First-principles data

compound & space group & system & theory & calculated electronic band gap [eV] \\
\hline
InGa2Al3As2P4 & Cm & - & PBE+D4 & 1.29 \\
GeTe & - & (10-10) film, about 7 Å thick & PBE & 0.25 \\
ZnCl2 & P42/nmc & sheet, 1 layer & HSE06@PBE & 5.80 \\
(11$\bar{2}$0) Ba$_2$PCl surface & R$\bar{3}$m, rhombohedral & 6.9 Å film & HSE06@PBE & 1.23 \\